Calculated properties

BaCaSi4 (C2221), (110) surface, 13.0 Å film | PBE | density of states within about 0.2 eV of the Fermi level 0.333 states/eV per atom
CSTi2 (#194) | LDA | density of states within about 0.2 eV of the Fermi level 0.240 states/eV per atom
PdNiGe2 (Pmn21), (010) surface, 16.7 Å film | optB86b-vdW | density of states within about 0.2 eV of the Fermi level 0.416 states/eV per atom
Mo3Ta2 (#69) | r2SCAN | density of states within about 0.2 eV of the Fermi level 0.558 states/eV per atom
PdPtSi2 (#11), (010) face, 3.6 Å film | PBEsol | density of states within about 0.2 eV of the Fermi level 0.608 states/eV per atom
InNi2Sn (#225), (110) face, 6.7 Å film | PBE | density of states within about 0.2 eV of the Fermi level 0.591 states/eV per atom
Cu3Zn (R-3m), (11-20) surface, 5.1 Å film | PBE | density of states within about 0.2 eV of the Fermi level 0.382 states/eV per atom
ordered Zr0.5Ti0.5Si2 (#38), (010) face, 7.2 Å film | PBEsol | density of states within about 0.2 eV of the Fermi level 0.654 states/eV per atom
AgCuIn4, (100) surface slab, about 10 Å thick | WC (remark: doubtful) | density of states within about 0.2 eV of the Fermi level 0.490 states/eV per atom
bcc iron, (001) face, 7.0 Å film | PBE | density of states within about 0.2 eV of the Fermi level 1.092 states/eV per atom | spin polarisation near the Fermi level -35.38 % | largest spin moment on one atom 3.071 μB
Mo5Nb, (100) surface slab, about 8 Å thick ({111} on the underlying cubic axes), with Re for the outermost Mo | r2SCAN+SOC (remark: doubtful: the average over energy may be far from the value at the Fermi level itself, and can even change the other way) | density of states within about 0.2 eV of the Fermi level 0.790 states/eV per atom
ordered Sn0.5Ge0.5 (#156) | PBEsol | density of states within about 0.2 eV of the Fermi level 0.149 states/eV per atom
HfS2Te2Zr (#6), atomically thin sheet, 2 layers | r2SCAN (remark: doubtful: the k-mesh, or the interpolation on it, may be too coarse) | density of states within about 0.2 eV of the Fermi level 0.146 states/eV per atom
FeAs2, (100) film, about 10 Å thick, with Bi for the outermost As | PBEsol | density of states within about 0.2 eV of the Fermi level 0.654 states/eV per atom | spin polarisation near the Fermi level -14.14 % | largest spin moment on one atom 1.284 μB
Ag3Pd (#221) | AM05 (remark: doubtful) | density of states within about 0.2 eV of the Fermi level 0.279 states/eV per atom
AsPTa (#12), (010) face, 10.0 Å film | PBEsol | density of states within about 0.2 eV of the Fermi level 0.286 states/eV per atom